We ran G0W0@ωB97X-D3(BJ)//ωB97X-D3(BJ) on gaseous Co(iPr-amd)2 (name: bis(N,N'-diisopropylacetamidinato)cobalt) (remark: not checked against measurements) and found that its binding energy of occupied level 31 counted down from the HOMO, degenerate levels counted once is 14.4 eV, its binding energy of occupied level 32 counted down from the HOMO, degenerate levels counted once is 14.4 eV, its binding energy of occupied level 33 counted down from the HOMO, degenerate levels counted once is 14.9 eV, its binding energy of occupied level 34 counted down from the HOMO, degenerate levels counted once is 15.1 eV, its binding energy of occupied level 35 counted down from the HOMO, degenerate levels counted once is 15.1 eV and its binding energy of occupied level 36 counted down from the HOMO, degenerate levels counted once is 15.8 eV.
We ran G0W0@ωB97X-D3(BJ)//ωB97X-D3(BJ) on gaseous CoCp(PF3) (name: (cyclopentadienyl)(trifluorophosphine)cobalt) (remark: not checked against measurements) and found that its binding energy of occupied level 31 counted down from the HOMO, degenerate levels counted once is 38.1 eV and its binding energy of occupied level 32 counted down from the HOMO, degenerate levels counted once is 39.6 eV.
We ran G0W0@ωB97X-D3(BJ)//ωB97X-D3(BJ) on gaseous Ru(acac)3 (name: tris(acetylacetonato)ruthenium) (remark: not checked against measurements) and found that its binding energy of occupied level 31 counted down from the HOMO, degenerate levels counted once is 19.0 eV, its binding energy of occupied level 32 counted down from the HOMO, degenerate levels counted once is 22.3 eV, its binding energy of occupied level 33 counted down from the HOMO, degenerate levels counted once is 23.7 eV, its binding energy of occupied level 34 counted down from the HOMO, degenerate levels counted once is 24.3 eV and its binding energy of occupied level 35 counted down from the HOMO, degenerate levels counted once is 31.1 eV.